RPBE gives Ru diffusion along the Σ11 (113)[1-10] symmetric tilt grain boundary in fcc Rh (remark: the same calculation in r2SCAN missed its lab check; not relaxed in its magnetic state) a diffusion barrier of the Ru_RhV_Rh pair along [33-2] of 1.91 eV.